Computed values

compound  case  theory  remark  Arrhenius activation energy of the surface reaction starting from the adsorbed state at 250 °C [eV]  log10 of the forward rate constant from the adsorbed state (s⁻¹) at 250 °C  log10(k_−1/s⁻¹) for the reverse step at 250 °C  log10 of the reactive sticking coefficient at 250 °C
a-SiO₂ with an OH site density of 4.1 sites/nm²  reaction O-H* + AlMe3 → O-AlMe2* + CH4 (AlMe3 = trimethylaluminium), surface cell area 1.45 nm², p = 10 Pa  transition-state theory on rev-vdW-DF2//r²SCAN+rVV10  this method missed its lab check on sticking probabilities; one patch of a glass that a learned potential made; the slab has a lower form  0.07  12.2  -5.1  0.0